DFT results

formula  space group  system  theory  theoretical widest band gap in the vicinity of the Fermi level [eV]  theoretical E_LUMO − E_HOMO [eV]  observed
2H-MoTe2  P6_3/mmc  -  rev-vdW-DF2  0.700  0.700  band gap 1.0 eV (2H, indirect, bulk)
HfZr2TiO8  C222  N substituting for O (N_O) (next to 1 Hf and 2 Zr), doped with 12.5% nitrogen  PBEsol+U  1.900  0.177  -